Crystal; Symmetry; Method; Average electron effective mass [mₑ]
HgCdS2; I-42d; HSE06 with spin-orbit coupling where it matters, over all directions; 0.13